{"compound": "1T-zirconium diselenide", "space_group": "P-3m1", "system": "point defect N_Se, at the defect's most favorable μ limit", "method": "r²SCAN+rVV10 with HSE06 band edges", "formation energy in the 0 charge state with the Fermi level at the valence band maximum [eV]": 1.37, "formation energy in the -1 charge state with the Fermi level at the valence band maximum [eV]": 1.38}
{"compound": "orthorhombic Ca2Al2Hf2O9", "space_group": "Pbcn", "system": "point defect V_Ca", "method": "r²SCAN with HSE06 band edges", "number of unpaired electrons (q = -1)": 1, "number of unpaired electrons (q = -2)": 0.00}
{"compound": "B0.933Cr0.067As", "space_group": "F-43m", "system": "randomly mixed alloy", "method": "r²SCAN", "mean absolute spin magnetic moment within Cr atomic spheres [μB]": 2.65}
{"compound": "hexagonal Te2Se", "space_group": "P6_3mc", "system": "point defect N_Se, at the defect's most favorable μ limit", "method": "r²SCAN+rVV10 with HSE06 band edges", "formation energy in the +3 charge state with the Fermi level at the valence band maximum [eV]": 2.39, "formation energy in the +1 charge state with the Fermi level at the valence band maximum [eV]": 3.72, "formation energy in the -1 charge state with the Fermi level at the valence band maximum [eV]": 3.73}